Sc₃ZrN (space group #12) by DFT-r2SCAN (remark: the magnetic order is undecided) → net magnetic moment 0.15 μB/atom
Cr₂NbO₆ (space group #4) by r2SCAN+U (remark: the magnetic order is undecided) → net magnetic moment 0.56 μB/atom
CuCoO(AsO₄) (space group #62) by r2SCAN+U+rVV10 → largest atomic moment 2.79 μB, magnetisation 0.38 T, lead of parallel spins over the best other order 1 meV per magnetic atom
HfRu3 (space group Pm-3m), (221) surface by DFT-r2SCAN → surface energy 2.26 J/m2
RuNb₂O₇ (space group #194) by r2SCAN+rVV10 → net magnetic moment 0.00 μB/atom
Sn2Nb2O5 (space group Pma2) by r2SCAN+rVV10 → net magnetic moment 0.00 μB/atom
Y₂Ti₃B₂ (space group #10) by DFT-r2SCAN → formation energy -0.45 eV/atom
Hf₂V₅Ni₃ (space group #51) by DFT-r2SCAN (remark: the magnetic order is undecided) → largest atomic moment 0.99 μB, magnetisation 0.00 T, size of the spin polarisation at Fermi level 0.00 %
HfSn₂ (space group #123) by DFT-r2SCAN → density 9.60 g/cm³, cohesive energy 4.50 eV/atom, states at Fermi level 0.224 per eV per atom
CdTeS₃ (space group #14) by DFT-r2SCAN → shear modulus 13 GPa, Young's modulus 31 GPa
MgFeGa (space group Pbcm) by DFT-r2SCAN → volume 15.3 Å³/atom
CaMnN₂ (space group #43) by DFT-r2SCAN → largest atomic moment 2.54 μB, magnetisation 0.70 T, size of the spin polarisation at Fermi level 100 %, lead of parallel spins over the best other order 6 meV per magnetic atom